First-principles data

H-terminated Si(110) (one H per surface Si atom), etch step (*Si)(*SiH)2SiCl + H2O(g) → (*Si)(*SiH)SiCl(OH) + *SiH2 (H2O breaking the Si-Si chain bond), supercell cross-section 1.25 nm² by HSE06-D3(BJ)//r2SCAN+rVV10 with a ωB97M-V cluster correction (remark: r2SCAN+rVV10 missed its lab check on barriers) → activation barrier (from the adsorbed state) 2.71 eV, transition-state energy (relative to the separated reactants) 2.53 eV, reverse barrier 2.06 eV